First-principles data

Within DFT-r2SCAN, neutral antisite Ti on the Rh sublattice in Ti₂Fe₂IrRhAl₂ (P-4m2) (32-atom supercell, referenced to the pure elements) (remark: doubtful) is found to have a formation energy of 2.96 eV.
Within DFT-r2SCAN, neutral antisite Zn on the Co sublattice in Zr₂CoZn (P4/mmm) (supercell size: 32 atoms) is found to have a mean outward shift of the defect site's first shell of neighbours of 0.042 Å and a largest shift of a host atom of 0.055 Å.
Within r2SCAN+SOC, Nb₇Pt (R-3m) is found to have a density of states within about 0.4 eV of the Fermi level of 0.771 states/eV per atom.
YPd₂Au₈(100) (C2/m) (21.6 Å thick film) was studied in MGGAC, where its work function equals 4.68 eV.